Calculated properties

Q: What does hybrid DFT (HSE06) give for Y_Ge–V_O in alpha-quartz GeO2 (charge 0, spin 1/2, about C1 symmetry, nucleus: O with 2 Ge at 1.74 to 1.76 Å, 3.36 Å from the atom with the most spin) (remark: this charge is never the stable one)?
A: The l = 1 component of the spin population in the atom's PAW sphere is 0.010 electrons.

Q: What does hybrid DFT (HSE06) give for Mg_B–O_N in h-BN (at the measured lattice, charge +1, spin 1/2, about Cs symmetry, nucleus: N with 3 B at 1.44 to 1.45 Å, 2.43 Å from the atom with the most spin, mean of 2 alike, the higher in isotropic coupling's size of 2 such)?
A: The l = 1 component of the spin population in the atom's PAW sphere is 0.021 electrons.

Task: estimate the hybrid DFT (HSE06) result for La_Hf–Sn_Hf in baddeleyite-type HfO2 (charge 0, spin 1/2, about C1 symmetry, nucleus: O with 1 O at 2.14 Å and 3 Hf at 2.16 to 2.18 Å, with the most spin).
Answer: l = 1 component of the spin population in the atom's PAW sphere 0.498 electrons

Task: estimate the hybrid DFT (HSE06) result for a Se_N center in beta-Si3N4 (charge +2, spin 1/2, on the N site with 3 Si at a mean 1.73 Å, about C3h symmetry, nucleus: N with 3 Si at 1.78 Å, 2.75 Å from the atom with the most spin, mean of 2 alike).
Answer: l = 1 component of the spin population in the atom's PAW sphere 0.132 electrons